crystal  case  theory  remark  BE(C 1s) relative to E_vac of the surface prior to adsorption (single-line experimental calibration) [eV]
amorphous SiO2 surface with Si-CH3 species at an areal density of 4.1 nm⁻²  C atom (in C4H8O; bonded to 2 H and 2 C; one of 2 alike) of reacted butanal (turned into C5H11O (with CH3 from the slab, on Si)), coverage 0.69 per nm²  PBEsol ΔSCF on r2SCAN+rVV10 geometries  its lab check passed, but had no case like this; one small patch, and a learned potential made the glass; other products may be lower  289.42